First-principles data

MgZnGe2O6 (space group C2/c)
functional: DFT (r2SCAN)
K0: 109 GPa

Mn2ZnN (space group Cmcm)
functional: DFT (r2SCAN)
heat of formation: -0.4 eV per atom

Yb2MnS4 (space group Fd-3m)
functional: DFT (r2SCAN)
small-sphere absorption in water over the 400–700 nm range: 3.3 μm²/μm³
small-sphere absorption in water over the 700–1350 nm range: 9.2 μm²/μm³

BiAu10Ca (space group Pmmm)
functional: DFT (r2SCAN)
cell volume per atom: 21 Å³ per atom

RuCaKCl6 (space group P-31c)
functional: r²SCAN+rVV10
total magnetic moment per atom: 0.0 μB/atom

PaCe2O6 (space group Immm)
functional: DFT (r2SCAN)
Ce 5d orbital occupancy per atom: 1.2
occupied Ce 5d band center relative to the Fermi level: -5.09 eV
Ce 4f orbital occupancy per atom: 1.0
occupied Ce 4f band center relative to the Fermi level: -1.86 eV
Pa 6d orbital occupancy per atom: 1.5
occupied Pa 6d band center relative to the Fermi level: -5.60 eV

Ta2Mo (space group P4/mmm)
functional: DFT (r2SCAN)
CIE L*: 77
a* value: 4
CIE 1976 b* coordinate: 2
chroma (C*ab): 4

CuMg3La (space group P21/m)
functional: DFT (r2SCAN)
cell volume per atom: 24 Å³ per atom